According to r2SCAN meta-GGA, W in an interstitial position in monoclinic hafnium oxide [No. 14] (total spin moment of 0 μB in the 0 charge state and 1 μB in the -1 charge state) (remark: the spin is unsure; a lower electronic state was found; such energies were too low in their lab check) has a vertical defect-to-conduction-band transition energy, initial charge -1 of 1.34 eV.